Computed values

compound, symmetry, functional, result
CsNBr, P-3m1, r2SCAN+rVV10, 5p-projected electron count per Cs site in the occupied bands 6.0; normalized first moment of the occupied Cs 5p projected density of states about the VBM -6.42 eV; 2p-projected electron count per N site in the occupied bands 3.0; normalized first moment of the occupied N 2p projected density of states about the VBM -5.88 eV; 4p-projected electron count per Br site in the occupied bands 5.8; normalized first moment of the occupied Br 4p projected density of states about the VBM -0.25 eV
CuMnCl5, C2/c, r2SCAN+U+rVV10, 3d-projected electron count per Cu site in the occupied bands 9.3; normalized first moment of the occupied Cu 3d projected density of states about the VBM -4.03 eV; 3d-projected electron count per Mn site in the occupied bands 5.1; normalized first moment of the occupied Mn 3d projected density of states about the VBM -4.14 eV; 3p-projected electron count per Cl site in the occupied bands 5.5; normalized first moment of the occupied Cl 3p projected density of states about the VBM -2.66 eV
C20H20AgF6N4Sb, I-4, r2SCAN+rVV10, 4d-projected electron count per Ag site in the occupied bands 9.9; normalized first moment of the occupied Ag 4d projected density of states about the VBM -1.42 eV; 5s-projected electron count per Sb site in the occupied bands 0.6; normalized first moment of the occupied Sb 5s projected density of states about the VBM -10.14 eV; 5p-projected electron count per Sb site in the occupied bands 0.8; normalized first moment of the occupied Sb 5p projected density of states about the VBM -7.00 eV
Ba2CuZnO4, P4/mmm, r2SCAN+U, 5p-projected electron count per Ba site in the occupied bands 5.9; normalized first moment of the occupied Ba 5p projected density of states about the VBM -11.54 eV; 3d-projected electron count per Cu site in the occupied bands 9.2; normalized first moment of the occupied Cu 3d projected density of states about the VBM -3.85 eV; 3d-projected electron count per Zn site in the occupied bands 9.8; normalized first moment of the occupied Zn 3d projected density of states about the VBM -7.29 eV
CeRuIn5, P4/mmm, r2SCAN meta-GGA, 5s-projected electron count per In site in the occupied bands 1.1; centroid of the occupied In 5s PDOS (E_F = 0) -5.51 eV; 5p-projected electron count per In site in the occupied bands 1.8; centroid of the occupied In 5p PDOS (E_F = 0) -2.87 eV
La2Pd7In12, P-6, r2SCAN meta-GGA, 5s-projected electron count per In site in the occupied bands 1.1; centroid of the occupied In 5s PDOS (E_F = 0) -5.95 eV; 5p-projected electron count per In site in the occupied bands 2.0; centroid of the occupied In 5p PDOS (E_F = 0) -3.33 eV
Mg3Rh4Sn, R-3m, r2SCAN meta-GGA, 4d-projected electron count per Rh site in the occupied bands 8.7; centroid of the occupied Rh 4d PDOS (E_F = 0) -2.06 eV; 5s-projected electron count per Sn site in the occupied bands 1.3; centroid of the occupied Sn 5s PDOS (E_F = 0) -8.31 eV; 5p-projected electron count per Sn site in the occupied bands 2.8; centroid of the occupied Sn 5p PDOS (E_F = 0) -3.90 eV
SrGaNbO5, C2/c, r2SCAN meta-GGA, 4s-projected electron count per Ga site in the occupied bands 0.5; normalized first moment of the occupied Ga 4s projected density of states about the VBM -5.36 eV; 4p-projected electron count per Ga site in the occupied bands 0.8; normalized first moment of the occupied Ga 4p projected density of states about the VBM -3.08 eV; 4d-projected electron count per Nb site in the occupied bands 2.5; normalized first moment of the occupied Nb 4d projected density of states about the VBM -3.38 eV
Ba2Cr2OSe2F2, I4/mmm, r2SCAN meta-GGA, 5p-projected electron count per Ba site in the occupied bands 5.9; centroid of the occupied Ba 5p PDOS (E_F = 0) -13.53 eV; 3d-projected electron count per Cr site in the occupied bands 4.6; centroid of the occupied Cr 3d PDOS (E_F = 0) -2.35 eV; 2p-projected electron count per O site in the occupied bands 5.1; centroid of the occupied O 2p PDOS (E_F = 0) -5.44 eV
CoTi2S4, C2/m, r2SCAN meta-GGA, 3d-projected electron count per Co site in the occupied bands 7.7; centroid of the occupied Co 3d PDOS (E_F = 0) -2.14 eV; 3d-projected electron count per Ti site in the occupied bands 2.8; centroid of the occupied Ti 3d PDOS (E_F = 0) -3.43 eV; 3p-projected electron count per S site in the occupied bands 4.6; centroid of the occupied S 3p PDOS (E_F = 0) -4.39 eV
SrAg2Au10, Fmmm, r2SCAN meta-GGA, 4d-projected electron count per Ag site in the occupied bands 9.8; centroid of the occupied Ag 4d PDOS (E_F = 0) -4.79 eV; 5d-projected electron count per Au site in the occupied bands 9.8; centroid of the occupied Au 5d PDOS (E_F = 0) -4.16 eV
α-SrCN2, Pnma, r2SCAN meta-GGA, 2p-projected electron count per C site in the occupied bands 2.0; normalized first moment of the occupied C 2p projected density of states about the VBM -4.48 eV; 2p-projected electron count per N site in the occupied bands 4.1; normalized first moment of the occupied N 2p projected density of states about the VBM -2.71 eV
Y3Sc2, R-3m, r2SCAN meta-GGA, 4d-projected electron count per Y site in the occupied bands 2.2; centroid of the occupied Y 4d PDOS (E_F = 0) -1.02 eV; 3d-projected electron count per Sc site in the occupied bands 1.7; centroid of the occupied Sc 3d PDOS (E_F = 0) -0.83 eV
Tl2AcBiS4, P2/m, r2SCAN+rVV10, 6s-projected electron count per Tl site in the occupied bands 1.9; normalized first moment of the occupied Tl 6s projected density of states about the VBM -4.32 eV; 6p-projected electron count per Tl site in the occupied bands 0.9; 6s-projected electron count per Bi site in the occupied bands 2.0; normalized first moment of the occupied Bi 6s projected density of states about the VBM -10.14 eV; 6p-projected electron count per Bi site in the occupied bands 2.1
Cu2NbGe, P4/mmm, r2SCAN meta-GGA, 3d-projected electron count per Cu site in the occupied bands 9.7; centroid of the occupied Cu 3d PDOS (E_F = 0) -3.17 eV; 4d-projected electron count per Nb site in the occupied bands 4.6; centroid of the occupied Nb 4d PDOS (E_F = 0) -2.67 eV; 4s-projected electron count per Ge site in the occupied bands 1.4; centroid of the occupied Ge 4s PDOS (E_F = 0) -9.49 eV
Na3AcBi2Te6, C2/m, r2SCAN+rVV10, 6s-projected electron count per Bi site in the occupied bands 2.0; normalized first moment of the occupied Bi 6s projected density of states about the VBM -10.13 eV; 6p-projected electron count per Bi site in the occupied bands 2.5; 6d-projected electron count per Ac site in the occupied bands 1.9; 5f-projected electron count per Ac site in the occupied bands 0.4; normalized first moment of the occupied Ac 5f projected density of states about the VBM -2.52 eV
Ba4NiRh2Zn, P-6m2, r2SCAN+rVV10, 5p-projected electron count per Ba site in the occupied bands 6.0; centroid of the occupied Ba 5p PDOS (E_F = 0) -13.95 eV; 3d-projected electron count per Ni site in the occupied bands 9.0; centroid of the occupied Ni 3d PDOS (E_F = 0) -1.38 eV; 4d-projected electron count per Rh site in the occupied bands 8.9; centroid of the occupied Rh 4d PDOS (E_F = 0) -1.99 eV
C3H10CaCl2N2O4, P-1, r2SCAN+rVV10, 2p-projected electron count per C site in the occupied bands 2.2; normalized first moment of the occupied C 2p projected density of states about the VBM -4.95 eV; 2p-projected electron count per O site in the occupied bands 4.9; normalized first moment of the occupied O 2p projected density of states about the VBM -3.11 eV; 2p-projected electron count per N site in the occupied bands 4.1; normalized first moment of the occupied N 2p projected density of states about the VBM -4.80 eV
B8O, Pm, r2SCAN meta-GGA, 2p-projected electron count per B site in the occupied bands 2.1; normalized first moment of the occupied B 2p projected density of states about the VBM -4.50 eV; 2p-projected electron count per O site in the occupied bands 4.6; normalized first moment of the occupied O 2p projected density of states about the VBM -7.26 eV
Be2GeO4, R-3, r2SCAN meta-GGA, 4s-projected electron count per Ge site in the occupied bands 0.6; normalized first moment of the occupied Ge 4s projected density of states about the VBM -7.42 eV; 4p-projected electron count per Ge site in the occupied bands 1.0; normalized first moment of the occupied Ge 4p projected density of states about the VBM -4.35 eV; 2p-projected electron count per O site in the occupied bands 5.0; normalized first moment of the occupied O 2p projected density of states about the VBM -2.87 eV
Ti2Pt8Ge, Immm, r2SCAN meta-GGA, 3d-projected electron count per Ti site in the occupied bands 2.7; centroid of the occupied Ti 3d PDOS (E_F = 0) -2.83 eV; 5d-projected electron count per Pt site in the occupied bands 9.0; centroid of the occupied Pt 5d PDOS (E_F = 0) -3.65 eV; 4s-projected electron count per Ge site in the occupied bands 1.4; centroid of the occupied Ge 4s PDOS (E_F = 0) -10.32 eV
Sr12As5N2, C2/m, r2SCAN+rVV10, 4s-projected electron count per As site in the occupied bands 1.8; centroid of the occupied As 4s PDOS (E_F = 0) -10.42 eV; 4p-projected electron count per As site in the occupied bands 4.9; centroid of the occupied As 4p PDOS (E_F = 0) -2.35 eV; 2p-projected electron count per N site in the occupied bands 4.8; centroid of the occupied N 2p PDOS (E_F = 0) -2.19 eV
Mg3Sc2TaN6, C2/m, r2SCAN meta-GGA, 3d-projected electron count per Sc site in the occupied bands 1.4; centroid of the occupied Sc 3d PDOS (E_F = 0) -2.28 eV; 5d-projected electron count per Ta site in the occupied bands 2.7; centroid of the occupied Ta 5d PDOS (E_F = 0) -3.31 eV; 2p-projected electron count per N site in the occupied bands 4.5; centroid of the occupied N 2p PDOS (E_F = 0) -2.06 eV
YTa3O9, Pnma, r2SCAN meta-GGA, 4d-projected electron count per Y site in the occupied bands 1.1; normalized first moment of the occupied Y 4d projected density of states about the VBM -3.21 eV; 5d-projected electron count per Ta site in the occupied bands 2.3; normalized first moment of the occupied Ta 5d projected density of states about the VBM -4.26 eV; 2p-projected electron count per O site in the occupied bands 4.9; normalized first moment of the occupied O 2p projected density of states about the VBM -2.79 eV